[r2SCAN] Heusler MnFe2Si: density of states within about 0.4 eV of the Fermi level = 0.732 states/eV per atom, spin polarisation near the Fermi level = 93.40 %, largest spin moment on one atom = 2.841 μB
[r2SCAN] Mg2Pt6B (magnesium platinum boride) in Fm-3m, neutral magnesium on the platinum site (Mg_Pt), 36 atoms/cell: density of states within about 0.4 eV of the Fermi level = 0.309 states/eV per atom
[HSE06] Ba3ScPb2O9 (barium scandium lead oxide) in P-3m1, antimony replacing lead (Sb_Pb), 1 out of 4 (remark: doubtful: a missing or small moment may come from starting with too little spin, or none): density of states within about 0.4 eV of the Fermi level = 0.407 states/eV per atom
[rMS-RPBEl] Y2PtN2 (yttrium platinum nitride) in I4/mmm, oxygen replacing nitrogen (O_N), 1 out of 10: density of states within about 0.4 eV of the Fermi level = 0.157 states/eV per atom
[PBEsol] Y3NbRu4 intermetallic in P4/mmm: density of states within about 0.4 eV of the Fermi level = 0.562 states/eV per atom
[PBEsol] Zr2Al2Si2C5 in R-3m, gallium replacing aluminum (Ga_Al), doped with 12.5% gallium (remark: doubtful: differences from other cells or methods may come from unequal k-meshes, smearings or other settings): density of states within about 0.4 eV of the Fermi level = 0.139 states/eV per atom
[r2SCAN+rVV10] 6R-TaS2 in R3m, Cu substituting for Ta (site 1 of 2), 1 in 8: density of states within about 0.4 eV of the Fermi level = 0.481 states/eV per atom
[HSE06] Mg3La3AuIn2 intermetallic in P31m: density of states within about 0.4 eV of the Fermi level = 0.689 states/eV per atom